DFT results

corundum (alumina), phosphorus-on-aluminum substitution, charge +2, atom: Al with 6 O at 1.81 to 2.03 Å, 2.7 Å from the defect by r2SCAN -> net Bader charge on Al in the ground state 2.51 e, change in Al Bader charge relative to the perfect crystal 0.00 e
wurtzite aluminum nitride, complex formed by a vacant nitrogen site and a gallium-on-aluminum substitution, charge -1 by r2SCAN (remark: the vacancy's electrons may be shared out unevenly) -> Al Bader charge averaged over 4 atoms located 3.2 Å from the center of the defect 2.41 e, Bader charge on a single N atom at 3.7 Å from the defect centre -2.42 e, Bader charge on a single Al atom at 3.9 Å from the defect centre 2.41 e, Bader charge on a single Al atom at 4.0 Å from the defect centre 2.41 e, N Bader charge averaged over 2 atoms located 4.0 Å from the center of the defect -2.45 e